Computed values

Within r2SCAN meta-GGA, Cu_Ga-H complex near the a-SiO2/a-InGaZnO4 interface (depth in a-InGaZnO4 = 2.8 Å, relative to interface 1) (remark: one site in one model; a metastable level in HSE06; the glass itself may hold the carrier; not checked against measurements) is found to have a +1/0 CTL referenced to the VBM of amorphous InGaZnO4 of 0.31 eV.
A C atom (in C11H10Co2O5; bonded to O and Co; one of 4 alike) of the adsorbed product of the step CCTBA → CO* + C11H10Co2O5* (CCTBA dissociates at its Co-C bond) on bare (-111) surface of monoclinic HfO2 (at a coverage of 0.76/nm²) was studied in HSE06 ΔSCF on r2SCAN+rVV10 geometries (remark: not checked against measurements; the product may have lower forms; less sure, as electrons probably drifted into a level that the hole pulls down), where its core-level C 1s binding-energy shift (relative to C bonded to O and Co in gaseous CCTBA, a mean over 6 such atoms) equals -0.64 eV.